Computed values

Calculations on Pd2SmLiP2 [P-3m1] (in the LiSmCu2P2 lattice) with PBEsol+DMFT yield a max. long-lived d moment (PM state) of 0.019 μB, a largest instantaneous d-electron local moment of 0.756 μB and a m*/m_band of 1.017.

Calculations on AlPb2TaO6 [I4/m] (at 6 GPa) with DFT-r2SCAN yield a cell volume per atom of 11.7 Å3/atom.